Task: estimate the LAK on r²SCAN geometries result for an O atom (bonded to 1 In and 3 Zn at 1.91 to 2.22 Å) in amorphous In-Zn-O with In:Zn = 1:3 (defect-free, quenched sample 6) (remark: such values missed their lab check; a learned potential made the glass).
Answer: NQCC C_Q for ¹⁷O -2.51 MHz

Task: estimate the LAK on r²SCAN geometries result for an O atom (bonded to 3 In; 3.49 Å from the defect) at an O vacancy holding one H (charge -1; as H on metal; the missing O was bonded to 4 In; nearest metals In at 2.2 Å, In at 2.3 Å, In at 2.5 Å, In at 2.6 Å and Ga at 3.5 Å) in amorphous oxide with a metal composition of In:Ga:Zn = 3:1:1 (remark: such values missed their lab check; a learned potential made the glass; it may ionize in a larger cell; metals trap two of the electrons, and in HSE06 such forms are almost never as stable as charge +1).
Answer: NQCC C_Q for ¹⁷O 5.13 MHz

Task: estimate the DFT-r2SCAN result for an O atom (bonded to 3 In and 1 Ga; 3.03 Å from the defect) at an O vacancy holding one H (charge +1; as H on metal; the missing O was bonded to 4 In; nearest metals In at 2.2 Å, In at 2.2 Å, In at 2.4 Å, In at 2.6 Å and In at 3.6 Å) in amorphous In-Ga-O with In:Ga = 2:1 (remark: such values missed their lab check; a learned potential made the glass).
Answer: NQCC C_Q for ¹⁷O 2.96 MHz and asymmetry ηQ of the quadrupole coupling tensor 0.69

Q: What does LAK on r²SCAN geometries give for an O atom (bonded to 1 In and 2 Ga; to 1 In and 1 Ga without the defect; 2.52 Å from the defect) at an O vacancy holding one H (charge -1; as H on metal; the missing O was bonded to 4 Ga; nearest metals Ga at 1.4 Å, Ga at 1.8 Å, Ga at 2.3 Å, Ga at 2.5 Å and Ga at 3.3 Å) in amorphous In-Ga-O with In:Ga = 1:5 (remark: such values missed their lab check; a learned potential made the glass; it may ionize in a larger cell; metals trap two of the electrons, and in HSE06 such forms are almost never as stable as charge +1)?
A: The NQCC C_Q for ¹⁷O is 5.94 MHz.

Task: estimate the LAK on r²SCAN geometries result for an O atom (bonded to 2 In, 1 Ga and 1 Zn; 2.73 Å from the defect) at interstitial H (charge +1; as a hydroxyl; nearest metals In at 2.5 Å, Zn at 2.5 Å, Zn at 2.8 Å, In at 2.9 Å and In at 3.0 Å) in amorphous In-Ga-Zn oxide (In:Ga:Zn = 3:2:1) (remark: such values missed their lab check; a learned potential made the glass).
Answer: NQCC C_Q for ¹⁷O 2.48 MHz

Q: What does r²SCAN with semicore states give for an O atom (bonded to 1 In, 1 Ga and 1 Zn at 1.83 to 2.09 Å) in amorphous oxide with a metal composition of In:Ga:Zn = 2:3:1 (defect-free, quenched sample 7) (remark: such values missed their lab check; a learned potential made the glass)?
A: The NQCC C_Q for ¹⁷O is 5.86 MHz.

Task: estimate the r²SCAN with semicore states result for an O atom (bonded to 3 Zn at 1.92 to 1.98 Å) in amorphous Ga-Zn-O with Ga:Zn = 1:5 (defect-free, quenched sample 7) (remark: such values missed their lab check; a learned potential made the glass).
Answer: NQCC C_Q for ¹⁷O 3.63 MHz

Q: What does r²SCAN with semicore states give for an O atom (bonded to 2 In and 2 Zn at 1.98 to 2.12 Å) in amorphous In-Zn-O with In:Zn = 1:1 (defect-free, quenched sample 5) (remark: such values missed their lab check; a learned potential made the glass)?
A: The NQCC C_Q for ¹⁷O is 3.33 MHz.